First-principles data

With rev-vdW-DF2, we obtain for SiHN(C(CH3)(NCH(CH3)2))(CH(CH3)2) adsorbed on Co(0001) a d(N_ads–Co_surf), shortest of 2.08 angstrom, a d(Si_ads–Co_surf), shortest of 2.18 angstrom, a d(H_ads–Co_surf), shortest of 1.62 angstrom, a d_max(C-C) within the adsorbate of 1.53 angstrom, a largest C-N bond length inside the adsorbate of 1.49 angstrom and an intra-adsorbate N–Si bond length of 1.76 angstrom.